Simulation summary

With HSE06 with spin-orbit coupling, we obtain for BiGeTe3 (R-3) a difference between the direct and fundamental band gaps (HSE06+SOC) of 0.00 eV and a decrease in the HSE06 bandgap on including SOC of 0.68 eV.

Calculations on Ba2CdSb2 (Cmc21) with HSE06 with spin-orbit coupling yield a difference between the direct and fundamental band gaps (HSE06+SOC) of 0.00 eV and a decrease in the HSE06 bandgap on including SOC of 0.17 eV.

With HSE06 with spin-orbit coupling, we obtain for cubic LiCaSb (F-43m) a difference between the direct and fundamental band gaps (HSE06+SOC) of 0.71 eV and a decrease in the HSE06 bandgap on including SOC of 0.22 eV.

Calculations on monoclinic BiSbTe3 (P2/m) with HSE06 with spin-orbit coupling yield a difference between the direct and fundamental band gaps (HSE06+SOC) of 0.04 eV and a decrease in the HSE06 bandgap on including SOC of 0.49 eV.